Calculated properties

* RbYbO2 (R-3m): DFT-HSE06 DOS within ~0.4 eV of E$_F$ 0.507 states/eV per atom
* RhPt$_6$Au (P4/mmm, No. 123): DFT-PBEsol DOS within ~0.4 eV of E$_F$ 1.460 states/eV per atom
* SrPt$_2$B (P3$_2$12, No. 153): DFT (LDA) DOS within ~0.4 eV of E$_F$ 0.356 states/eV per atom
* V$_3$Cr$_5$ (Cmmm, No. 65): DFT-HSE06 DOS within ~0.4 eV of E$_F$ 0.547 states/eV per atom
* AuBi$_2$F$_{12}$ (P-1, No. 2): rVV10 DOS within ~0.4 eV of E$_F$ 0.224 states/eV per atom, Hill-averaged shear modulus G$_H$ 12.92 GPa, isotropic Young's modulus in the Voigt–Reuss–Hill (VRH) scheme 34.38 GPa, isotropic Poisson ratio (VRH) 0.330
* Ti$_2$ZnAl (P4/mmm, No. 123), neutral Ti-on-Al antisite defect, 32-atom cell: DFT-HSE06 DOS within ~0.4 eV of E$_F$ 0.740 states/eV per atom
* AuNiSb (F-43m, No. 216): DFT-HSE06 DOS within ~0.4 eV of E$_F$ 0.412 states/eV per atom
* Hf5ZrN5 (C2/m): vdW-DF2 DOS within ~0.4 eV of E$_F$ 0.357 states/eV per atom
* Ru5CuAl6 (C2/m): DFT-PBEsol DOS within ~0.4 eV of E$_F$ 0.559 states/eV per atom
* SrCa3Ag4 (Pmm2), Zn substituting for Ag (next to 2 Ag, 6 Ca and 1 Sr), 1 in 16: BEEF-vdW DOS within ~0.4 eV of E$_F$ 0.583 states/eV per atom
* Ti$_5$TaAl$_2$C$_4$ (P-3m1, No. 164), neutral Ti vacancy (site 3 of 3), 48-atom cell: DFT-HSE06 DOS within ~0.4 eV of E$_F$ 0.284 states/eV per atom
* Ti$_4$Co$_3$Pd (R-3m, No. 166), neutral Co vacancy (14-fold site), 32-atom cell: DFT-PBEsol DOS within ~0.4 eV of E$_F$ 1.165 states/eV per atom, highest spin moment of any atom 0.000 μB
* ZrV$_3$Mo$_2$N$_6$ (P3m1, No. 156), substitutional Cr impurity at the Mo site (site 1 of 2), 16.7% Cr: DFT-r2SCAN DOS within ~0.4 eV of E$_F$ 0.531 states/eV per atom
* Hf$_6$Zr$_2$N (Fm-3m, No. 225): vdW-DF3-opt1 DOS within ~0.4 eV of E$_F$ 1.084 states/eV per atom
* VNi2Al (Fm-3m), Hg substituting for Al, 1 in 8: DFT-HSE06 DOS within ~0.4 eV of E$_F$ 0.551 states/eV per atom
* EuGe2-type barium disilicide: DFT-PBEsol DOS within ~0.4 eV of E$_F$ 0.366 states/eV per atom